When SiO<sub>2</sub>(010) surface (Pna2<sub>1</sub>) (14.1 Å film) is calculated with HSE06@PBE, the valence band maximum below the vacuum level is 9.4 eV. In the lab, SiO2 (amorphous) shows an ionisation energy of 9.4 eV.